First-principles data

Crystal  Symmetry  System  Method  Average volume per atom [A^3/atom]
ScGeTe$_{4}$  Cmc2$_{1}$  at p = 6 GPa  r2SCAN+rVV10  26